PBEsol run on tetragonal TaCoBa2O6 in P4/mmm, at 12 GPa finished: total magnetic moment per atom = 0.15 μB/atom
PBEsol run on tetragonal Sn3HfO8 in P-4m2 finished: hole eff. mass (directional harmonic avg.) = 1.553 m₀